First-principles data

Formula & Case & Theory & Highest filled level relative to the vacuum (on the atom's side) [eV] & Lowest empty level relative to the vacuum (on the atom's side) [eV] \\
\hline
lone hafnium adatom on suspended monolayer 1H-MoS$_2$ with one Mo vacancy and its entire first S coordination shell of six atoms also vacant & adatom binding site, substrate supercell of 74 atoms & r2SCAN+rVV10 & -5.77 & -5.63 \\